Compound; Space group; Functional; Remark; top zone-centre optical mode [cm^-1]
Cu2CaBaSi2; Pmm2, no. 25; PET-MAD-S 1.6 (machine-learned potential); without LO-TO splitting; 328